DFT results

| compound | system | theory | closest C-Mo approach [Å] | Bader partial charge on the C solute [e] | V_Voronoi(C solute) [Å^3] |
|---|---|---|---|---|---|
| asymmetric Σ75 boundary between bcc Mo grains with (3 -4 0) and (2 -11 10) boundary planes, misorientation 52.2°, with an interstitial C atom | MLIP stability rank 72/140 (rank 1 most stable), solute coverage 0.67 atoms/nm² | DFT-r2SCAN | 2.00 | -1.56 | 10.3 |